First-principles data

Crystal & Space group & Case & Method & Result \\
\hline
rhombohedral NbTiCoO6 & R3 & non-spin-polarized & r²SCAN+U & formation energy per atom -2.45 eV atom⁻¹ \\
monoclinic IrBiSe & P21/c & - & DFT-r2SCAN & shear elastic modulus 45 GPa; E 119 GPa \\
Cs2CuP & Cmcm & - & DFT-HSE06 & average volume per atom 33.6 Å^3/atom \\
orthorhombic SrRbCl3 & Pnma & - & DFT-r2SCAN & formation energy per atom -2.61 eV atom⁻¹ \\
cubic MgY3 & Pm-3m & - & DFT-r2SCAN & magnetization M 0.52 μB/atom \\
Ag5Fe3In2S10 & Pm & - & DFT-r2SCAN & formation energy per atom -0.47 eV atom⁻¹ \\
monoclinic Cs2Si2S5 & P21/m & - & HSEsol & calculated energy band gap 4.44 eV \\
rhombohedral Co3CuO6 & R3 & - & DFT-PBE & bulk modulus K 226 GPa \\
Bi2TeBr & R-3m & - & r²SCAN+rVV10 & crystal density 7.25 g/cc; decomposition energy ΔEd (compound minus competing phases) 22 meV atom⁻¹; cohesive energy 2.66 eV atom⁻¹; total DOS at the Fermi energy 0.03 per eV per atom \\
trigonal AgYLi2P2 & P3m1 & - & r²SCAN+rVV10 & formation energy per atom -0.97 eV atom⁻¹ \\
orthorhombic GaNi2Sc2 & Immm & - & DFT-r2SCAN & calculated energy band gap 0.00 eV \\
BaAlH5 & Pna21 & gap: G0W0, wavelength: 589, thickness: 500 & G0W0 from r²SCAN & calculated G0W0 band gap used for the scissor correction of the spectrum 4.72 eV \\